| compound | case | method | remark | result |
|---|---|---|---|---|
| RhH(CO)4 on Rh(111) | - | RPBE//rev-vdW-DF2 | the same calculation in rev-vdW-DF2 missed its lab check on binding energies; a bond is so stretched that an adsorbate may be little more than its pieces; some starts fell apart, so it may be short-lived | G_ads (harmonic), 10 Pa, 200 °C -0.61 eV; G_ads (harmonic), 10 Pa, 300 °C -0.31 eV; G_ads (harmonic), 10 Pa, 400 °C -0.02 eV |
| F_O defect in amorphous InGaZnO4 | former O site (originally 3 × In at 2.06/2.21/2.24 Å, 1 × Zn at 2.16 Å) | DD-PBE0 | a learned potential made the glass; not checked against measurements; one site in one model; includes a lasting rearrangement of the glass | (1+/1-) level's depth below the conduction band minimum -0.96 eV |